Computed values

With r2SCAN+rVV10, we obtain for K2Y2UTe6 (C2/m) a centre of gravity of the occupied K 3p states with respect to the top of the valence band of -13.99 eV and a centre of gravity of the occupied U 5f states with respect to the top of the valence band of -0.63 eV.
Calculations on a PbFI/MoTe2 van der Waals heterostructure with HSE06 with a spin-orbit shift yield a calculated bandgap of the bottom layer of 1.367 eV and a calculated bandgap of the top layer of 2.692 eV.